DFT results

crystal, symmetry, method, remark, energy of mixing from TaTe2 and TaSe2 in the C2/m structure [meV/atom]
Ta3Te5Se, Cm, MACE-MPA-0 (machine-learned potential), doubtful: it includes the strain energy of another functional's geometry, 4.123
Ta₃TeSe₅, No. 8, MACE-MPA-0 (machine-learned potential), doubtful: it includes the strain energy of another functional's geometry, 2.640